First-principles data

Y5C3 (space group R-3m) by r²SCAN+rVV10 → α_sol (flat surface) 62 %, plasmonic figure of merit −ε′/ε″ at 633 nm 0.00, reflectance at 633 nm 39 %, visible light transmission (VLT) at 10 nm film thickness 37 %, variation of reflectance R with polarisation at 633 nm 10 points, average interband ε_2 from 800 to 2500 nm 11.0
Mg2Au2Sn (space group P-3m1) by r²SCAN → α_sol (flat surface) 36 %, plasmonic figure of merit −ε′/ε″ at 633 nm 0.03, reflectance at 633 nm 61 %, visible light transmission (VLT) at 10 nm film thickness 16 %, variation of reflectance R with polarisation at 633 nm 16 points, intermediate-to-maximum principal plasma frequency ratio 1
Na2Hg3PbBi4 (space group P4/mmm) by r²SCAN → α_sol (flat surface) 31 %, plasmonic figure of merit −ε′/ε″ at 633 nm 0.50, reflectance at 633 nm 64 %, visible light transmission (VLT) at 10 nm film thickness 21 %, variation of reflectance R with polarisation at 633 nm 20 points, intermediate-to-maximum principal plasma frequency ratio 1
Sn3Sb2Te3 (space group Pm-3m) by r²SCAN → α_sol (flat surface) 23 %, plasmonic figure of merit −ε′/ε″ at 633 nm 0.55, reflectance at 633 nm 73 %, visible light transmission (VLT) at 10 nm film thickness 13 %, variation of reflectance R with polarisation at 633 nm 0 points, average interband ε_2 from 800 to 2500 nm 71.3